Computed values

- O3-type NaCoO2, -0.5% isotropic strain within the (0001) plane: PBEsol electron effective mass m* 1.07 mₑ
- Ruddlesden-Popper Ba2SnO4: optB88-vdW electron effective mass m* 0.37 mₑ
- marcasite-type RuAs2 (Pnnm): PBE electron effective mass m* 0.76 mₑ
- stishovite (SiO2) (P4_2/mnm), at 4 gigapascals: r²SCAN electron effective mass m* 0.45 mₑ; vs experiment: SiO2 (amorphous): electron mass 0.5 m_e (film, tunnelling effective mass, thermally grown thin oxide, Fowler-Nordheim tunnelling)